Simulation summary

DD-PBE0 on HSE06 geometries run on monoclinic ZrO2 in P21/c, oxygen divacancy, charge -1, spin 1/2, on the O site with 4 Zr at a mean 2.21 Å and the O site with 4 Zr at a mean 2.21 Å, about Ci symmetry, nucleus: Zr with 6 O at 2.05 to 2.29 Å, 3.36 Å from the atom with the most spin, mean of 2 alike (remark: hardly checked against measurements for such a metal; the orbital term is left out, and may be large; the isotropic part lacks core polarization) finished: ⁹¹Zr anisotropic hyperfine coupling constant b (A∥ = a + 2b) = -3.28 MHz
r2SCAN on HSE06 geometries run on HfZrO4 in Pc, vacancy of Hf, polar orthorhombic phase, Hf and Zr in alternate (001) planes, charge -1, spin 1/2, about C1 symmetry, nucleus: Zr with 7 O at 2.05 to 2.33 Å, 4.18 Å from the atom with the most spin (remark: the state is in doubt; the isotropic part lacks core polarization; in a test radical the isotropic part was over 25% off the all-electron value) finished: ⁹¹Zr anisotropic hyperfine coupling constant b (A∥ = a + 2b) = -0.26 MHz